Computed values

## Cr₂Rh₃Zn(1 0 1) surface [P4/mmm], 5.7 Å film
r2SCAN results
surface energy γ: 2.20 J m⁻²

## In₂GaTe₃(1 0 0) surface [C2/m], 19.2 Å film
MACE-MPA-0 (machine-learned potential) results
surface energy γ: 0.16 J m⁻²

## SrAg₅Se₄(1 0 0) surface [Immm], 8.4 Å film
HSE06 results
remark: doubtful: it includes the strain energy of another functional's geometry
surface energy γ: 0.29 J m⁻²

## MnNi₂Ga₃(1 1 0) surface [P4/mmm], 3.9 Å film
r2SCAN results
surface energy γ: 1.23 J m⁻²

## Zr₃Pt₂AuAl₃(101̄0) surface [P6̄2m], 5.9 Å film
LDA results
remark: doubtful: it includes the strain energy of another functional's geometry
surface energy γ: 2.41 J m⁻²

## MgLa₂HfO₆(112̄0) surface [R3̄], 5.7 Å film
BEEF-vdW results
remark: doubtful: it includes the strain energy of another functional's geometry
surface energy γ: 1.08 J m⁻²

## V5Pd [C2/m], (110) surface, 11.4 Å film
MS-PBEl results
remark: doubtful: it includes the strain energy of another functional's geometry
surface energy γ: 2.68 J m⁻²

## Cu₂SnTe₃(1 0 0) surface [Imm2], 8.6 Å film
LDA results
remark: doubtful: it includes the strain energy of another functional's geometry
surface energy γ: 0.47 J m⁻²

## Ta5Rh [P4/mmm], (110) surface, 6.9 Å film
r2SCAN+D3(BJ)-ATM results
surface energy γ: 2.94 J m⁻²

## InGa₂AlSe₆(0 0 1) surface [C2/c], 6.5 Å film
r2SCAN results
surface energy γ: 0.21 J m⁻²

## ScInMnSe₃(1 1 0) surface [Cmcm], 11.1 Å film
HSE06 results
remark: not the ground state; doubtful: it includes the strain energy of another functional's geometry
surface energy γ: 0.38 J m⁻²

## MgTaIrZn(1 1 0) surface [F4̄3m], 4.4 Å film
MACE-MPA-0 (machine-learned potential) results
surface energy γ: 1.21 J m⁻²

## SrRuSb₂(1 0 0) surface [P4/nmm], 6.5 Å film
r2SCAN+D3(BJ)-ATM results
surface energy γ: 1.13 J m⁻²

## β-Po(0001) surface, 12.6 Å film
SG4 results
surface energy γ: 0.48 J m⁻²

## Pd2Au2AgCu2 [C2/m], (001) surface, 11.8 Å film
EAM (force field) results
surface energy γ: 1.58 J m⁻²

## PbCd₂SeTe₂(0 1 0) surface [Cm], 9.0 Å film
r2SCAN results
surface energy γ: 0.23 J m⁻²

## ordered Ga₀.₆Al₀.₄Sb(1 0 0) surface [C2], 14.5 Å film
SOGGA results
remark: doubtful: it includes the strain energy of another functional's geometry
surface energy γ: 0.73 J m⁻²

## MgPbF6 [R-3], (11-20) surface, 5.3 Å film
r2SCAN+SOC results
remark: doubtful: it includes the strain energy of another functional's geometry
surface energy γ: 0.62 J m⁻²

## Sc₃Ir₂Ni(1 0 1) surface [P4/mmm], 12.0 Å film
LDA (VWN) results
remark: doubtful: it includes the strain energy of another functional's geometry
surface energy γ: 2.32 J m⁻²

## Sc3CoAl3Sn2 [P-62m], (10-10) surface, 6.0 Å film
vdW-DF3-opt1 results
remark: doubtful: it includes the strain energy of another functional's geometry
surface energy γ: 1.25 J m⁻²

## Zr₄PtCu(1 0 0) surface [I422], 13.3 Å film
rev-vdW-DF2 results
remark: doubtful: it includes the strain energy of another functional's geometry
surface energy γ: 1.99 J m⁻²

## half-Heusler TmNiSb(1 1 0) surface, 6.6 Å film
PET-OMat-S (machine-learned potential) results
surface energy γ: 1.26 J m⁻²

## Ca3AgGa3Sn2 [P-62m], (10-10) surface, 18.8 Å film
MACE-MPA-0 (machine-learned potential) results
surface energy γ: 0.68 J m⁻²

## CsMgI3 [P63/mmc], (10-10) surface, 7.0 Å film
PET-OMAD-S (machine-learned potential) results
surface energy γ: 0.05 J m⁻²

## ordered K₀.₄Li₀.₆Br(0 1 0) surface [C2/m], 6.3 Å film
r2SCAN+D4 results
surface energy γ: 0.30 J m⁻²

## KTlSe₃(1 1 0) surface [Cmc2₁], 6.0 Å film
PET-MAD-S 1.6+D3(BJ) (machine-learned potential) results
surface energy γ: 0.30 J m⁻²

## PtNi8 [I4/mmm], (100) surface, 15.0 Å film
PET-OMat-S (machine-learned potential) results
surface energy γ: 2.26 J m⁻²

## BaIrRhP₂(1 0 0) surface [I4̄m2], 5.9 Å film
r2SCAN+SOC results
remark: doubtful: it includes the strain energy of another functional's geometry
surface energy γ: 1.14 J m⁻²

## CaSn₂Bi₂(101̄1) surface [R3̄m], 11.6 Å film
SOGGA results
remark: doubtful: it includes the strain energy of another functional's geometry
surface energy γ: 0.79 J m⁻²

## Cr(1 1 1) surface [Pm3̄n], 4.2 Å film
PBEsol results
remark: doubtful
surface energy γ: 3.90 J m⁻²
experiment: Cr (bcc, Im-3m): mean surface energy 2.2 J/m²

## MgNb₂S₄(0 0 1) surface [Pnnm], 5.0 Å film
PBEsol results
surface energy γ: 1.56 J m⁻²

## ordered Ba₀.₅Ca₀.₅S(112̄0) surface [P6₃/mmc], 6.2 Å film
r2SCAN results
surface energy γ: 0.75 J m⁻²